Calculated properties

compound  symmetry  theory  cell volume per atom [Å³ per atom]
monoclinic SnKS4  P21/c  r2SCAN+rVV10  26.7